First-principles data

* BaMgAsF, (100)-oriented film, thickness t ≈ 11 Å (ordered-cell indices), Bi substitution at the outermost As sites: r²SCAN calculated minimum direct band gap 0.611 eV
* GaAl2BN4 (I-4): N12 calculated largest E_g near the Fermi energy 3.161 eV, calculated gap between the highest occupied and lowest unoccupied levels 3.161 eV